First-principles data

* KO3I (space group P2_1/m, no. 11): GGA-PBEsol (remark: doubtful; without LO-TO splitting) ω_max(Γ) 773 cm-1
* Fe3Al2Sn (space group P-3m1, no. 164): r²SCAN (remark: doubtful; without LO-TO splitting) ω_max(Γ) 304 cm-1
* Sc3InAlN5 (space group R3m, no. 160): GGA-PBEsol (remark: without LO-TO splitting) ω_max(Γ) 678 cm-1
* Cu3Co4Ni5 (space group Pmm2, no. 25): EAM (force field) (remark: without LO-TO splitting) ω_max(Γ) 310 cm-1
* TiIrCoAl (space group F-43m): GGA-PBEsol (remark: without LO-TO splitting) ω_max(Γ) 332 cm-1
* LaPt2Zn3 (space group P6/mmm, no. 191): PET-OMat-S (machine-learned potential) (remark: without LO-TO splitting) ω_max(Γ) 215 cm-1
* Sc6YGaN8 (space group C2, no. 5): PET-OMAD-S (machine-learned potential) (remark: without LO-TO splitting) ω_max(Γ) 671 cm-1
* alpha′-Ag3In: r²SCAN (remark: without LO-TO splitting) ω_max(Γ) 148 cm-1
* InAlS2Se (space group Cmc2_1, no. 36): rev-vdW-DF2 (remark: without LO-TO splitting) ω_max(Γ) 463 cm-1
* Cr2HfZr2S8 (space group C2/m, no. 12): PET-OMat-S (machine-learned potential) (remark: without LO-TO splitting) ω_max(Γ) 347 cm-1
* La2NiSn (space group Pnma): SevenNet-0 (machine-learned potential) (remark: doubtful: it relaxed to a cell whose proportions differ from the given one's by over 8%; without LO-TO splitting) ω_max(Γ) 153 cm-1
* AuAg2Sn3 (space group P6_3/mmc, no. 194): SevenNet-0 (machine-learned potential) (remark: without LO-TO splitting) ω_max(Γ) 138 cm-1
* NbMoN2 (space group P-3m1): PET-OMat-S (machine-learned potential) (remark: without LO-TO splitting) ω_max(Γ) 501 cm-1
* WMoS3Se, 2D sheet, -1% uniaxial strain in its plane, at right angles to a shortest lattice vector: GGA-PBEsol (remark: without LO-TO splitting) ω_max(Γ) 446 cm-1
* CsGeBiBr6 (space group P312): HSE (remark: without LO-TO splitting) ω_max(Γ) 172 cm-1
* Na2Ba2UO2S4 (space group P-1, no. 2), +1.5% biaxial strain in the (001) plane: r²SCAN (remark: without LO-TO splitting) ω_max(Γ) 673 cm-1